Simulation summary

We ran GGA-PBE on neutral V_As (site 3 of 5) in Ga4AlAs5 (No. 8) (30-atom cell) (remark: doubtful) and found that its total spin magnetic moment of the cell is 0.249 μ_B and its largest local magnetic moment (spin contribution) is 0.020 μ_B.
We ran GGA-PBE on a (1 0 0)-oriented Pt2GeSi surface (No. 31) (5.5 Å film) and found that its N(E) within ~0.2 eV of EF is 0.451 states/eV per atom.
When CoPtNi (I4mm) is calculated with PET-OMat-S (machine-learned potential) (remark: without LO-TO splitting), the highest Γ-point phonon frequency is 257 cm^-1.
We ran HSE06@PBE on an ultrathin sheet of Bi2Sb2Se3Te3 (No. 8) (2 layers) and found that its computed band gap Eg is 0.73 eV.
When Al4AsPSb2 (Pm) is calculated with MACE-MPA-0 (machine-learned potential), the average volume per atom is 25.5 Å3/atom.
We ran PBEsol+SOC on an ultrathin sheet of WTe2 (tungsten(IV) telluride) and found that its ionization potential is 4.48 eV.
We ran r²SCAN on neutral Se_Sn in HfSnS3Se (No. 156) (24-atom cell, from the pure elements) (remark: doubtful: it includes the strain energy of another functional's geometry) and found that its energy of formation is 2.68 eV.
We ran GGA-PBEsol on neutral Hg_La in LaHg2 (No. 191) (36-atom cell, Hg-rich) and found that its energy of formation is -0.12 eV.
We ran HSE06@PBE on beta-tritin tetranitride and found that its computed band gap Eg is 1.31 eV. When Sn3N4 (γ, spinel, Fd-3m) is measured, the band gap is 1.6 eV (direct, approximate).
When B2NP (P3m1) is calculated with r²SCAN (remark: doubtful: it includes the strain energy of another functional's geometry), the formation energy from the elements is -0.32 eV per atom.
When a (1 1 0)-oriented PtHgSn surface (No. 216) (9.1 Å film) is calculated with GGA-PBEsol, the E_vac − EF is 4.58 eV.
We ran GGA-PBEsol on a (11-20)-oriented AuGaAl surface (No. 166) (6.4 Å film) and found that its E_vac − EF is 4.58 eV.
When Ti3TaNbRu5 (No. 6) is calculated with GGA-PBEsol, the N(E) within ~0.4 eV of EF is 0.826 states/eV per atom and the energy of mixing ΔE_mix (reference states: Ti3Nb2Ru5 and Ti3Ta2Ru5, both in space group P2/m) is 0.065 meV/atom.
We ran GGA-PBEsol on B_N in CaN2 (calcium pernitride) (No. 139) (1 in 16) and found that its substitution energy E_sub is 0.29 eV.
When P substituting for Se in a sheet of Al2SeS (1 in 9) is calculated with HSE (remark: doubtful), the computed widest DOS gap near the Fermi level EF is 1.259 eV and the total spin magnetic moment of the cell is 1 μ_B.
We ran r2SCAN+rVV10 on a sheet of HAlO2 (Cmc21) (3 layers) and found that its ionization potential is 6.07 eV.
When neutral V_Cu in Cu2PtWO6 (No. 148) (40-atom cell) is calculated with GGA-PBEsol, the largest local magnetic moment (spin contribution) is 0.220 μ_B.
We ran DFT-LDA on an ultrathin sheet of 1T-platinum(IV) selenide (1 layer) (remark: doubtful: it includes the strain energy of another functional's geometry) and found that its formation energy from the elements is -0.22 eV per atom.
We ran SevenNet-l3i5 (machine-learned potential) on a (1 1 0)-oriented PbBi surface (No. 123) (4.9 Å film) and found that its E_surf is 0.15 J m⁻².
We ran r²SCAN on MoW3O12 (No. 229) (remark: doubtful: the cell and its end members may not have kept one structure) and found that its energy of mixing ΔE_mix (reference states: WO3 and MoO3, both in space group Pm-3m) is 1.122 meV/atom.
When a (11-20)-oriented HgZnSe2 surface (No. 156) (4.2 Å film) is calculated with DFT-LDA, the ionization potential is 6.08 eV.
When a sheet of PtSSe (P21/m) (1 layer) is calculated with DFT-LDA, the ionization potential is 6.02 eV.
We ran BLYP on CuAlHfTiO6 (No. 146) and found that its energy of mixing ΔE_mix (reference states: CuAlTi2O6 and CuAlHf2O6, both in space group R3) is 12.31 meV/atom.
We ran revPBE on BaSrHfZrO6 (Pmmm) (remark: doubtful: it includes the strain energy of another functional's geometry) and found that its energy of mixing ΔE_mix (reference states: Ba2HfZrO6 and Sr2HfZrO6, both in space group P4/mmm) is 1.765 meV/atom.